Q: What does DFT-r2SCAN give for a (100) film of Ni5Pt4 (~8 Å thick ({110} of the parent cubic lattice), outermost Ni replaced by Co)?
A: The magnetic moment per atom is 0.93 Bohr magnetons per atom.

Task: estimate the DFT-PBEsol result for ordered MnCoSi0.5Ge0.5 (space group P-6m2).
Answer: magnetic moment per atom 0.86 Bohr magnetons per atom

Task: estimate the DFT-HSE06 result for Ga5CoRh4(1 1 0) surface (space group P4/mmm) (film 4.2 angstroms in thickness).
Answer: magnetic moment per atom 0.16 Bohr magnetons per atom

Task: estimate the DFT-HSE06 result for a sheet of MnTeMoO6 (space group P21212) (2-layer-thick film) (remark: not the ground state).
Answer: magnetic moment per atom 0.56 Bohr magnetons per atom

Q: What does DFT-HSE06 give for the (001) surface of MnNi2 (space group I41/amd) (5.4 Å film)?
A: The magnetic moment per atom is 1.86 Bohr magnetons per atom.

Task: estimate the DFT-PBEsol result for Pt3Co(1 1 0) surface (space group P4/mmm) (film 3.8 angstroms in thickness).
Answer: magnetic moment per atom 0.76 Bohr magnetons per atom

Q: What does DFT-HSE06 give for PuB12 (space group Fm-3m)?
A: The magnetic moment per atom is 0.36 Bohr magnetons per atom.

Task: estimate the DFT-PBEsol result for CuMnO2 (space group I4122).
Answer: magnetic moment per atom 0.85 Bohr magnetons per atom

Task: estimate the DFT-HSE06 result for Mn2TiO6 (space group P-31m) (remark: not the ground state).
Answer: magnetic moment per atom 0.67 Bohr magnetons per atom

Q: What does vdW-DF-C09 give for CoIr3(1 0 0) surface (space group Imm2) (film 8.1 angstroms in thickness)?
A: The magnetic moment per atom is 0.42 Bohr magnetons per atom.

Task: estimate the DFT-PBEsol result for GaPrMg(10-10) surface (space group P-62m) (film 6.4 angstroms in thickness) (remark: doubtful).
Answer: magnetic moment per atom 0.84 Bohr magnetons per atom

Q: What does HSE12s give for CuCo3Nb2 (space group Ama2)?
A: The magnetic moment per atom is 1.20 Bohr magnetons per atom.

Q: What does DFT-r2SCAN give for FeSeO(0 1 0) surface (space group P21/c) (film 10.3 angstroms in thickness)?
A: The magnetic moment per atom is 1.10 Bohr magnetons per atom.

Task: estimate the DFT-PBEsol result for the (100) surface of Mn3Al2B2 (space group Cmmm) (5.7 Å film) (remark: doubtful: the cells may differ in a second way, such as a distortion that only some of them made, so their differences needn't come from the stated change).
Answer: magnetic moment per atom 0.73 Bohr magnetons per atom

Q: What does DFT-PBEsol give for Mn2NbHf(1 1 0) surface (space group P4/mmm) (film 6.5 angstroms in thickness)?
A: The magnetic moment per atom is 0.63 Bohr magnetons per atom.

Q: What does SCAN0 give for BaPbFeNbO6 (space group F-43m)?
A: The magnetic moment per atom is 0.50 Bohr magnetons per atom.

Task: estimate the DFT-HSE06 result for Cu2NiCo3 (space group Pm).
Answer: magnetic moment per atom 1.19 Bohr magnetons per atom

Q: What does DFT-r2SCAN give for Ni3PtFe2V2 (space group I4mm)?
A: The magnetic moment per atom is 0.91 Bohr magnetons per atom.

Task: estimate the HSE12s result for a (100) film of CuWTi (thickness: approx. 8 Å, indexing: ordered cell, substitution: Ag for outermost Cu).
Answer: magnetic moment per atom 0.13 Bohr magnetons per atom

Q: What does DFT-HSE06 give for a (001) film of Al3Fe4 (~10 Å thick ({100} of the parent cubic lattice), outermost Al replaced by Ga)?
A: The magnetic moment per atom is 1.46 Bohr magnetons per atom.

Task: estimate the DFT-r2SCAN result for Cu3PtCo3(11-20) surface (space group R3m) (film 6.4 angstroms in thickness).
Answer: magnetic moment per atom 0.88 Bohr magnetons per atom

Task: estimate the BEEF-vdW result for a (110) film of NiRh2Cs2S4 (thickness: approx. 8 Å, indexing: ordered cell, substitution: O for outermost S).
Answer: magnetic moment per atom 0.07 Bohr magnetons per atom

Q: What does DFT-PBEsol give for Ru3Co3Ni2Al4 (space group P2/m)?
A: The magnetic moment per atom is 0.14 Bohr magnetons per atom.

Task: estimate the DFT (LDA) result for MnZrGe(0 0 1) surface (space group I4/mmm) (film 13.5 angstroms in thickness).
Answer: magnetic moment per atom 0.78 Bohr magnetons per atom